DFT results

According to AM05, ordered Ge0.25Si0.75O2 [Immm] has a mean electron effective mass of 0.40 m_e.

At the MACE-MPA-0 (machine-learned potential) level, Sr3Zr2HfO9 [P-3m1] shows a lowest optical phonon at the zone centre (negative if imaginary) of -133.1 cm⁻¹.

According to PW91, L12 Pt3Sn [Pm-3m] has a density of states within about 0.2 eV of the Fermi level of 0.296 states/eV per atom and a mean Fermi velocity of 2.991 10⁵ m/s.

At the DFT-PBE level, a sheet of lead selenide shows an electron affinity of 3.23 eV.

At the DFT-PBE level, B8 FeO [P63/mmc] (+4.5% uniaxial strain along [11-20], other dimensions held) shows a net magnetic moment of 0.00 μB/atom.

According to LAK, KYZr2O6 [Amm2] has a volume of 14.4 Å³/atom.

At the DFT-PBEsol level, Ga4As3Bi [Pmm2] (at 2 GPa) shows a volume of 23.9 Å³/atom.

According to PET-MAD-S 1.6 (machine-learned potential), TiSi5N8 [I-4] (remark: without LO-TO splitting) has a highest zone-center phonon frequency of 935 cm-1.

At the HSE03 level, a sheet of W3Se4 shows a calculated band gap of 0.00 eV.

At the LDA+U level, CuBiBr2I2 [P2/m] (at 1.5 GPa) (remark: doubtful) shows a mean electron effective mass of 0.39 m_e.

According to DFT (LDA), Pb2TiSnO6 [Pmm2] has a hole mass (harmonic mean over directions) of 0.543 m_e.

At the DFT-HSE06 level, strontium zirconate [R3m] shows a calculated band gap of 5.07 eV.

At the DFT-PBE level, CoAg [Cmmm] shows a density of states within about 0.2 eV of the Fermi level of 1.056 states/eV per atom, a mean Fermi velocity of 3.353 10⁵ m/s, a spin polarisation near the Fermi level of -73.30 % and a largest spin moment on one atom of 1.833 μB.

At the DFT-PBEsol level, TaW2Mo2 [C2/m] (+0.8% biaxial strain in the (001) plane) shows a volume of 16.0 Å³/atom.

At the PBE+U level, titanium dioxide [C2221] shows a calculated smallest direct gap of 3.651 eV. Measurements on TiO2 (anatase, I41/amd) find a smallest direct gap of 3.5 eV.

At the DFT-PBEsol level, TaHfPt2Te8 [P2/m] shows a volume of 26.7 Å³/atom.

At the PET-OMat-S (machine-learned potential) level, HfSnS4 [P21/m] shows a formation energy of -0.82 eV/atom.

According to revPBE+D3(BJ), ordered Sn0.3Si0.2Ge0.5 [R3m] (+0.8% uniaxial strain along [0001]) has a density of states within about 0.2 eV of the Fermi level of 0.063 states/eV per atom.

At the DFT-r2SCAN level, Hf3Si3N8 [R3] shows a hole mass (harmonic mean over directions) of 1.919 m_e.

According to DFT-r2SCAN, MnGaS2I [P2/m] has a net magnetic moment of 0.00 μB/atom.

At the DFT-PBE level, Ca2ScTaO6 [Pmm2] (on the lattice of Pb2ScTaO6) (remark: doubtful) shows a hole mass (harmonic mean over directions) of 1.668 m_e.

According to PBE+D3(BJ), LiGaNCl [R3m] (remark: doubtful) has a hole mass (harmonic mean over directions) of 0.843 m_e.

At the PBE+D3(BJ) level, LaYGeI2 [R3m] (+3% biaxial strain in the (0001) plane) shows a strain normal to the (0001) plane of -2.179 %.

According to DFT (LDA), CoAuAl3 [P3m1] (+2% uniaxial strain along [0001]) has a density of states within about 0.2 eV of the Fermi level of 0.225 states/eV per atom, an energy relative to the unstrained cell of 4.232 meV/atom and a uniaxial stress, positive in tension of 4.559 GPa.

At the DFT (LDA) level, Ta2NbSi6 [C222] (on the lattice of Ta2NbGe6) shows a density of states within about 0.2 eV of the Fermi level of 0.365 states/eV per atom.

At the DFT-PBE level, Ba2Ti2Fe2As4O [I4/mmm] (+6.75% shear strain between [001] and [110]) shows a density of states within about 0.4 eV of the Fermi level of 0.650 states/eV per atom.

At the GLLB-SC level, KAg2PS4 [I-42m] (+1% biaxial strain in the (100) plane) shows a hole mass (harmonic mean over directions) of 0.639 m_e.

According to PET-OMat-S (machine-learned potential), Pb2SnS2Se [Cm] (remark: doubtful) has a formation energy of -0.51 eV/atom.

At the PET-OMAD-S (machine-learned potential) level, Ir2Ag2AlAs [P4mm] shows a formation energy of -0.12 eV/atom.

According to HSE06@PBE, ordered Si0.5Ge0.5O2 [Cmmm] (-1.5% uniaxial strain along [001]) has a calculated smallest direct gap of 4.805 eV.

At the TPSS level, CoNi2Al6 [P-3m1] shows a density of states within about 0.2 eV of the Fermi level of 0.556 states/eV per atom.

At the MACE-MPA-0+D3(BJ) (machine-learned potential) level, wurtzite gallium nitride (+3% biaxial strain in the (11-20) plane, other dimensions held) shows an energy relative to the unstrained cell of 24.48 meV/atom and a mean in-plane stress, positive in tension of 10.88 GPa.